{"compound": "tetragonal Pb3SeSnTe3", "space_group": "No. 123", "system": "+2% equibiaxial strain in (001)", "method": "DFT-LDA", "minimum optical phonon frequency ω_min at the Γ point (imaginary modes negative) [cm^-1]": -46.76}
{"compound": "tetragonal InNi2Sn", "space_group": "No. 123", "method": "DFT (PBEsol)", "DOS near EF (about ±0.2 eV) [states/eV per atom]": 0.328, "⟨vF⟩ [10⁵ m/s]": 7.278, "GH [GPa]": 33.92, "VRH Young's modulus [GPa]": 93.68, "C11 [GPa]": 183.3, "C12 [GPa]": 97.22}